Computed values

crystal, case, method, remark, result
zinc-blende BN, "substitutional Ni impurity at the B site (Ni_B), charge +1, spin 1, about Cs symmetry", HSE06, -, sum of B atomic spin populations 0.04 electrons; sum of N atomic spin populations 0.59 electrons; sum of Ni atomic spin populations 1.37 electrons
GaN, "substitutional B impurity at the Ga site adjacent to a substitutional Fe impurity at the Ga site (B_Ga–Fe_Ga), charge +1, spin 3, about C1 symmetry", HSE06, a state with opposed spins is lower; not HSE06's ground state, sum of B atomic spin populations 0.01 electrons; sum of Fe atomic spin populations 4.15 electrons; sum of Ga atomic spin populations 0.08 electrons; sum of N atomic spin populations 1.76 electrons